Calculated properties

hydroxylated monoclinic HfO2(001), with 7.6 bridging OH per nm², then modified (OH replaced by F: 0.9 per nm²), recoil ejection of HfF from the surface, outward normal recoil on the HfF moiety as a whole, bridging ligands shared with neighbours included, surface coordination 5 Hf-O/1 F-Hf, Hf 1.75 Å down from the highest atom, 1.06 nm² surface cell, 0 K
functional: r²SCAN molecular dynamics
remark: not checked against measurements; may be off, as the trajectory didn't conserve energy well; it passes close to another atom; the threshold for a recoil of one of its atoms alone could be quite different
minimum recoil energy for the Hf to leave as HfFO(OH): 17.7 eV

TiN(100) with O on N sites, 8.4 per nm², starting from the bare surface, recoil ejection of TiO from the surface, TiO (bridging ligands included) kicked normal to and out of the surface, 2 Ti-N, 2 Ti-O and 4 O-Ti bonds to the surface, Ti lying 0.36 Å below the top atom, 0.71 nm² lateral cell, 0 K
functional: r²SCAN molecular dynamics
remark: not checked against measurements; the threshold for a recoil of one of its atoms alone could be quite different
threshold energy for recoil ejection: 10.0 eV
threshold recoil energy / frozen-atom removal energy: 0.93